First-principles data

PBE+U predicts that Na3VB6O13 [P212121] (remark: it relaxed far from the starting structure) has a formation energy per atom of -2.6 eV atom⁻¹.